First-principles data

We ran ωB97M-V/SMD//B3LYP-D4 on the cleavage of the Ge–Si bond by aqueous OH⁻ in the GeH2(OH)-SiH3 cluster model of SiGe (plus 3 explicit H2O, etchant conc. 1 M, proceeding associatively) (remark: this method missed its lab check; ωB97M-V's barriers for Ge and SiGe are far above those from measured etch rates) and found that its ΔE‡_elec(gas) contribution to ΔG‡ (25 °C) is -38.5 kJ mol⁻¹, its continuum solvation correction ΔΔG_solv to the free-energy barrier at 25 °C is 69.0 kJ mol⁻¹, its zero-point component ΔE_ZPE of the Gibbs activation energy at 25 °C is 9.1 kJ mol⁻¹, its thermal enthalpy term ΔH‡_therm of the Gibbs energy of activation at 25 °C is 0.7 kJ mol⁻¹ and its -TΔS term in the Gibbs free energy barrier at 25 °C is 47.2 kJ mol⁻¹.
We ran PBEsol + Boltzmann transport with a constant mean free path on YCo2B2 (space group I4/mmm) (r2SCAN structure) (remark: not checked against measurements) and found that its orbital magnetoresistance with the field perpendicular to the current (three-axis average, field × mean free path = 100 T nm) is 0.40 %, its orbital magnetoresistance with the field perpendicular to the current (three-axis average, field × mean free path = 1000 T nm) is 14 %, its longitudinal orbital magnetoresistance Δρ/ρ at Bℓ = 100 T nm, averaged over three axes is 0.12 % and its longitudinal orbital magnetoresistance Δρ/ρ at Bℓ = 1000 T nm, averaged over three axes is 3.0 %.
When an O atom (in a molecule with no bond to the surface; bonded to C; accepting an H bond from O) of intact adsorbed HCOOH on low-cristobalite SiO2 (101) facet carrying trimethylsilyloxy groups at 2.4/nm² and OH at 2.4/nm² (at a coverage of 0.61/nm²) is calculated with r²SCAN+rVV10 (remark: one of several forms of this termination; at best metastable, as a reacted form is lower), the O–C bond length is 1.21 Å, the d(H···A) of the H-bond accepted from O is 1.70 Å and the height z (z = 0 at the top heavy atom of the adsorbate-free surface) is -1.9 Å.
When atomic O on O-precovered Ru(0001) (5.9 O/nm²) (1.02 nm² surface supercell) is calculated with RPBE//rev-vdW-DF2 (remark: the same calculation in rev-vdW-DF2 missed its lab check on clean surfaces), the E_form using H2O gas and H2 gas as references is 0.50 eV and the shift in adsorption energy vs. the clean surface (positive if weaker) is 0.68 eV.
We ran DFT (r2SCAN) on an O atom (bonded to 2 In and 1 Ga; 2.90 Å from the defect) at interstitial H (charge -1; as H on metal; nearest metals In at 1.9 Å, Zn at 1.9 Å, Zn at 2.5 Å, In at 3.2 Å and In at 3.3 Å) in melt-quenched amorphous InGaZnO4 (quench rate 3 K/ps) (remark: not checked against measurements; a learned potential made the glass; usually not the lowest form at this charge; includes a lasting rearrangement of the glass; without the cell's charged background, about 0.2 eV higher per unit of positive charge; with the core hole its sign may differ) and found that its initial-state contribution to the O 1s binding energy shift from the average over O atoms in the defect-free film is 0.27 eV and its O 1s BE shift (initial state only, same atom, defective minus pristine) is -0.03 eV.
When In on B's site in Al7BN8 (space group Cm) (an ordered alloy) is calculated with r²SCAN with HSE06 band edges (remark: the carriers may be the host's own; a charge may not be stable; such peaks were too low in GaN), the PL peak position for radiative hole capture by the -2 charge state is 2.59 eV.
When rhodium cluster (n = 2) on a monolayer WS2 support (most favorable lying-down configuration) is calculated with r²SCAN+rVV10, the shortest Rh-Rh distance in the cluster is 2.88 Å, the shortest distance to a surface S atom is 2.18 Å, the net Bader charge of the cluster is 0.34 e, the Σm_Hirshfeld over the cluster atoms (spin only) is 1.4 μ_B and the metal–support adhesion energy of the whole cluster, with the free cluster held in its adsorbed shape (positive if bound) is 4.43 eV.
We ran ωB97M-V//r²SCAN+rVV10 on the etch step *Hf + *OH + HF(g) + H2O(g) → *Hf-F + H2O(g) + H2O(g) (HF turning OH into H2O, with H2O as the proton's relay) on hydroxylated monoclinic HfO2(-111) with 2.3 terminal OH, 2.3 bridging OH and 2.3 H2O per nm² (surface unit cell of 1.31 nm²) (remark: not checked against measurements) and found that its pre-reaction coadsorption energy of both molecules, negative when bound is -1.68 eV, its reaction energy ΔE = E(separated products) − E(separated reactants) is -0.31 eV, its reaction energy ΔE = E(separated products) − E(separated reactants), best site found is -0.48 eV and its energy of the adsorbed product state with respect to the separated reactants is -2.16 eV.
We ran PBEsol ΔSCF on r²SCAN geometries on a complex of B replacing C and N replacing C in 4H-SiC (4H polytype, charge 0, on the C site with 4 Si at 1.89 Å and the C site with 4 Si at 1.88 to 1.90 Å, atom: B with 4 Si at 1.89 to 1.93 Å, part of the defect) (remark: such values missed their lab check, which had only other elements) and found that its B 1s BE shift referenced to the boron-on-silicon defect with charge -1 is -3.17 eV.
We ran r²SCAN-D4//ωB97X-D3(BJ) on the gas-phase dissociative electron attachment e⁻ + Te(NHMe)2 → Te(NHMe) + NHMe⁻ (remark: not checked against measurements) and found that its thermodynamic energy threshold E_thr at 0 K is 1.54 eV.
We ran r²SCAN+rVV10 on a T-phase (P42/nmc) Hf0.5Zr0.5O2 (112) film with 8 layers of metal ions and vacuum on both sides (indexed on a 3.6 × 3.6 × 5.2 Å cell, Hf and Zr in alternate planes, with 1 × (3 O replaced by 2 N) on each face per 37 Å² cell) (remark: not checked against measurements; it may have no barrier to the lower form; only metastable) and found that its mean QTAIM charge of the cations in cation plane 1 from the surface with the higher vacuum level is 2.44 e, its mean QTAIM charge of the cations in cation plane 2 from the surface with the higher vacuum level is 2.58 e, its mean QTAIM charge of the cations in cation plane 3 from the surface with the higher vacuum level is 2.66 e, its mean QTAIM charge of the cations in cation plane 4 from the surface with the higher vacuum level is 2.67 e, its mean QTAIM charge of the cations in cation plane 5 from the surface with the higher vacuum level is 2.67 e and its mean QTAIM charge of the cations in cation plane 6 from the surface with the higher vacuum level is 2.66 e.
We ran DFT (r2SCAN) on ordered Na0.5Li2.5Sn2 (space group No. 160) (r2SCAN-optimized geometry) and found that its Fermi velocity averaged over the Fermi surface is 5.56 ×10⁵ m/s.
When P21/c-phase Hf0.5Zr0.5O2 doped with lanthanum (6.25% of cations), with oxygen vacancies on 1.56% of oxygen sites for charge compensation and on another 3.12% without compensation (fully relaxed, single Hf15Zr15La2O61 SQS) is calculated with hybrid DFT (HSE06) (remark: not checked against measurements), the average clamped static dielectric constant is 19.2, the average high-frequency dielectric constant ε∞ is 4.77, the ε_min^S (static, smallest principal value) is 16.2, the intermediate principal low-frequency dielectric constant at constant strain, ionic plus electronic is 19.7 and the largest principal static dielectric constant at fixed strain is 21.6.
We ran ωB97M-V/SMD//B3LYP-D4 on F⁻-mediated aqueous Si–N bond hydrolysis in the SiF3-NHSiH3 cluster model of SiN_x (plus 3 explicit H2O, etchant conc. 1 M, proceeding associatively) (remark: this method missed its lab check) and found that its ΔEel(separated reactants → product complex) is -115.3 kJ mol⁻¹.
We ran r²SCAN+rVV10//rev-vdW-DF2 on SiH2N(CH3)2(ads) → N(CH3)2(ads) + SiH2(ads) on RhSi(011) with Si termination, MnP structure type, axes b < a < c (remark: the same calculation in rev-vdW-DF2 missed its lab check) and found that its activation energy from the adsorbed reactant is 0.67 eV.
We ran rev-vdW-DF2 on Co(CO)3(NO) adsorbed on bare NiAl(110) (coverage 1.08 per nm², intact) (remark: the same calculation in r2SCAN+rVV10 missed its lab check) and found that its adsorption energy, defined as E(adsorbate/surface) − E(surface) − E(free adsorbate) is -2.09 eV.
When SnCl2(C2H4)(g) dissociating to SnCl2(g) and C2H4(g) is calculated with ωB97M-V//ωB97X-D3(BJ) (remark: not checked against measurements), the bond cleavage energy at 0 K is 0.34 eV.
When one Ne atom in C96H54 model of a-C:H at 36 at% H (deepest energy well in a single cell, centered 2.69 Å from the closest atom of the undisturbed matrix, with a closest contact of 2.70 Å between Ne and H) is calculated with PBE0-D3(BJ) on r²SCAN+rVV10 geometries (remark: not checked against measurements; the glass is a bond-switching model), the ΔE_sol (free gas → dissolved state, negative if exothermic) is -0.09 eV.
We ran hybrid DFT (HSE06) on the Sn vacancy in free-standing puckered monolayer SnSe (remark: a shallow level, mostly set by the cell's size; depends on the cell's size; one charge is never the lowest in HSE06 (negative U); such values missed their lab check) and found that its (-/2-) charge transition level above the VBM is 0.61 eV, its (-/2-) charge transition level below the CBM is 0.99 eV and its position of the -1/-2 defect transition level relative to E_vac is -4.16 eV.
When the Ge–Cs pair (neutral atoms, isolated) (lowest electronic state found, interaction energy divided by the bare nuclear Coulomb repulsion) is calculated with scalar-relativistic r²SCAN (remark: not checked against measurements), the φ(r = 1.3 Å) is 0.00328, the φ(r = 1.4 Å) is 0.00244, the φ(r = 1.5 Å) is 0.00181, the φ(r = 1.6 Å) is 0.00133, the φ(r = 1.8 Å) is 0.000692 and the φ(r = 2 Å) is 0.000337.
We ran r²SCAN on r²SCAN+rVV10 geometries on a surface Al atom (bonded to 5 O; 1.4 Å below the surface's top heavy atom) of amorphous Al2O3 with 7.2 OH per nm² (remark: one small patch, and a learned potential made the glass; the surface is metastable, as it has a lower form) and found that its ground-state q_Bader(Al) is 2.50 e and its final-state partial charge on Al from Bader analysis, including the charge of the core hole is 2.95 e.
We ran binary-encounter-Bethe (BEB) theory on Hartree-Fock orbitals with an ωB97M-V threshold on gaseous IrO(OH)2 (name: dihydroxooxoiridium) (remark: not checked against measurements; Hartree-Fock's electronic state may differ from DFT's) and found that its electron-impact total ionization cross section (TICS) at 70 eV is 9.11 Å², its electron-impact total ionization cross section (TICS) at 100 eV is 9.37 Å², its electron-impact total ionization cross section (TICS) at 200 eV is 8.10 Å², its electron-impact total ionization cross section (TICS) at 500 eV is 5.11 Å² and its electron-impact total ionization cross section (TICS) at 1000 eV is 3.19 Å².
We ran HSE06-D3(BJ)//r²SCAN+rVV10 on the etch step (*N)2(*NH)SiCl + HF(g) → (*N)2(*NH)SiF + HCl(g) (HF replacing Cl) on (0001)-oriented β-Si3N4 capped with Cl and NH at respective areal densities of 6.0 and 6.0 per nm² (1.50 nm² supercell) (remark: not checked against measurements) and found that its adsorption energy E_ads before reaction (negative = exothermic) is -0.17 eV, its reaction energy ΔEr (free reactants → free products) is -0.46 eV, its energy change on forming the adsorbed products from the separated reactants is -0.70 eV and its desorption energy of the gas-phase product is 0.24 eV.
When a Zn atom (bonded to 4 O; 3.41 Å from the defect) at an O vacancy (charge +2; the missing O was bonded to 4 Zn; nearest metals Zn at 2.1 Å, Zn at 2.4 Å, Zn at 2.5 Å, Zn at 2.9 Å and Ga at 3.0 Å) in amorphous gallium zinc oxide with an atomic Ga:Zn ratio of 1:2 is calculated with DFT (r2SCAN) (remark: not checked against measurements; a learned potential made the glass; includes a lasting rearrangement of the glass; without the cell's charged background, about 0.2 eV higher per unit of positive charge; with the core hole its sign may differ), the initial-state contribution to the Zn 1s binding energy shift from the average over Zn atoms in the defect-free film is -0.12 eV and the Zn 1s BE shift (initial state only, same atom, defective minus pristine) is 0.18 eV.